Simulation summary

MnFePtNi in Pmmm, +3% uniaxial strain along [100] by DFT (LDA) -> density of electronic states g(E) within roughly 0.2 eV on either side of the Fermi level 1.345 states/eV per atom, DOS spin polarization near E$_{F}$ 2.00 %, largest on-site spin moment 2.872 μ_B
TiMoSTe$_{3}$ in P3m1, on the lattice of WMoSTe3 by DFT (LDA) -> density of electronic states g(E) within roughly 0.2 eV on either side of the Fermi level 0.565 states/eV per atom
TiNiSi2 in P4/mmm, +3% uniaxial strain along [001], other dimensions held by WC -> density of electronic states g(E) within roughly 0.2 eV on either side of the Fermi level 0.500 states/eV per atom
PtTe in P6$_{3}$/mmc by DFT-r2SCAN -> density of electronic states g(E) within roughly 0.2 eV on either side of the Fermi level 0.545 states/eV per atom, mean Fermi velocity ⟨v$_{F}$⟩ 6.524 10⁵ m/s
Ta3AlC in Pm-3m by DFT (LDA) -> density of electronic states g(E) within roughly 0.2 eV on either side of the Fermi level 1.330 states/eV per atom
CaZrPt$_{4}$ in F$\bar{4}$3m by DFT-PBE -> density of electronic states g(E) within roughly 0.2 eV on either side of the Fermi level 0.550 states/eV per atom
eta-Hf3N2 in R-3m by DFT-PBE -> density of electronic states g(E) within roughly 0.2 eV on either side of the Fermi level 0.314 states/eV per atom
Hf in Fm-3m by LAK -> density of electronic states g(E) within roughly 0.2 eV on either side of the Fermi level 1.202 states/eV per atom, mean Fermi velocity ⟨v$_{F}$⟩ 4.535 10⁵ m/s
EuBi2O4Cl in P4/mmm, on the lattice of EuBi2O4Br by DFT-PBE -> density of electronic states g(E) within roughly 0.2 eV on either side of the Fermi level 0.542 states/eV per atom, DOS spin polarization near E$_{F}$ 100 %, largest on-site spin moment 6.014 μ_B
HfW in Pm$\bar{3}$m by LDA (VWN) -> density of electronic states g(E) within roughly 0.2 eV on either side of the Fermi level 1.532 states/eV per atom, mean Fermi velocity ⟨v$_{F}$⟩ 5.135 10⁵ m/s
LaAl$_{2}$Ge$_{2}$ in P$\bar{3}$m1, -0.75% biaxial strain in the (0001) plane by PBE+SOC -> density of electronic states g(E) within roughly 0.2 eV on either side of the Fermi level 0.374 states/eV per atom
VNiSi in F$\bar{4}$3m, on the lattice of TaNiSi by DFT-PBEsol -> density of electronic states g(E) within roughly 0.2 eV on either side of the Fermi level 1.401 states/eV per atom, mean Fermi velocity ⟨v$_{F}$⟩ 1.194 10⁵ m/s, DOS spin polarization near E$_{F}$ 87.63 %, largest on-site spin moment 0.867 μ_B
W$_{2}$MoN$_{3}$ in Immm by DFT-PBEsol -> density of electronic states g(E) within roughly 0.2 eV on either side of the Fermi level 0.607 states/eV per atom
AlBNAs in R3m, at 1 GPa by r2SCAN+rVV10 -> density of electronic states g(E) within roughly 0.2 eV on either side of the Fermi level 0.141 states/eV per atom
ZrMoN$_{2}$ in P$\bar{3}$m1, +1% uniaxial strain along [0001] by DFT-PBE -> density of electronic states g(E) within roughly 0.2 eV on either side of the Fermi level 0.301 states/eV per atom
ordered Sn$_{0.125}$Ge$_{0.875}$ in Cm, +1% biaxial strain in the (001) plane by DFT-PBEsol -> density of electronic states g(E) within roughly 0.2 eV on either side of the Fermi level 0.039 states/eV per atom, strain energy E$_{s}$ 1.643 meV per atom, average in-plane stress (tensile positive) 1.196 GPa
MnTe in P6$_{3}$/mmc by WC (remark: doubtful) -> density of electronic states g(E) within roughly 0.2 eV on either side of the Fermi level 0.244 states/eV per atom
MgLa$_{6}$Al in P4/mmm, +3% uniaxial strain along [001] by DFT-PBE -> density of electronic states g(E) within roughly 0.2 eV on either side of the Fermi level 1.318 states/eV per atom
TaNbW5Mo in R3m, +1.6% biaxial strain in the (0001) plane, other dimensions held by DFT-PBEsol (remark: doubtful) -> density of electronic states g(E) within roughly 0.2 eV on either side of the Fermi level 0.395 states/eV per atom
Ti3ZrSi4 in Pmmm, +1.6% biaxial strain in the (010) plane by DFT-PBE -> density of electronic states g(E) within roughly 0.2 eV on either side of the Fermi level 0.544 states/eV per atom
NbGe2Sb in R3m, on the lattice of VGe2Sb by DFT-PBE -> density of electronic states g(E) within roughly 0.2 eV on either side of the Fermi level 0.531 states/eV per atom, mean Fermi velocity ⟨v$_{F}$⟩ 3.599 10⁵ m/s
HfTa$_{2}$NbC$_{4}$ in Cmmm, +3% uniaxial strain along [100], other dimensions held by DFT-PBEsol -> density of electronic states g(E) within roughly 0.2 eV on either side of the Fermi level 0.313 states/eV per atom
LiPdGa$_{2}$ in Fm$\bar{3}$m by DFT (LDA) -> density of electronic states g(E) within roughly 0.2 eV on either side of the Fermi level 0.213 states/eV per atom, mean Fermi velocity ⟨v$_{F}$⟩ 10.99 10⁵ m/s
γ-TiCu in P4/nmm by DFT-r2SCAN -> density of electronic states g(E) within roughly 0.2 eV on either side of the Fermi level 0.582 states/eV per atom, mean Fermi velocity ⟨v$_{F}$⟩ 3.892 10⁵ m/s
VMoS$_{4}$, 2D form by DFT-PBE -> density of electronic states g(E) within roughly 0.2 eV on either side of the Fermi level 0.365 states/eV per atom, DOS spin polarization near E$_{F}$ 18.15 %, largest on-site spin moment 0.594 μ_B
TiReSe$_{4}$ in P$\bar{6}$m2 by PBE+D3(BJ) -> density of electronic states g(E) within roughly 0.2 eV on either side of the Fermi level 0.676 states/eV per atom, DOS spin polarization near E$_{F}$ 24.27 %, largest on-site spin moment 0.254 μ_B
ordered Ta$_{0.5}$Nb$_{0.5}$C in R$\bar{3}$m, -3% biaxial strain in the (0001) plane by DFT-PBE -> density of electronic states g(E) within roughly 0.2 eV on either side of the Fermi level 0.338 states/eV per atom, mean Fermi velocity ⟨v$_{F}$⟩ 7.613 10⁵ m/s, strain energy E$_{s}$ 40.86 meV per atom, average in-plane stress (tensile positive) -20.25 GPa
ordered W$_{0.75}$Mo$_{0.25}$ in Cmmm by WC -> density of electronic states g(E) within roughly 0.2 eV on either side of the Fermi level 0.500 states/eV per atom, mean Fermi velocity ⟨v$_{F}$⟩ 7.492 10⁵ m/s
L10 PtPd in P4/mmm by DFT-PBEsol -> density of electronic states g(E) within roughly 0.2 eV on either side of the Fermi level 1.834 states/eV per atom, mean Fermi velocity ⟨v$_{F}$⟩ 3.355 10⁵ m/s
η2-AlCu in C2/m, -2.4% biaxial strain in the (001) plane by rev-vdW-DF2 -> density of electronic states g(E) within roughly 0.2 eV on either side of the Fermi level 0.196 states/eV per atom
CoPtCuNi in P4mm by DFT-PBEsol -> density of electronic states g(E) within roughly 0.2 eV on either side of the Fermi level 1.013 states/eV per atom, mean Fermi velocity ⟨v$_{F}$⟩ 2.985 10⁵ m/s, DOS spin polarization near E$_{F}$ -56.18 %, largest on-site spin moment 1.764 μ_B
Fe$_{4}$Co$_{2}$PtNi in Amm2, -3.6% uniaxial strain along [100], other dimensions held by DFT-PBE -> density of electronic states g(E) within roughly 0.2 eV on either side of the Fermi level 0.726 states/eV per atom, DOS spin polarization near E$_{F}$ -56.50 %, largest on-site spin moment 2.725 μ_B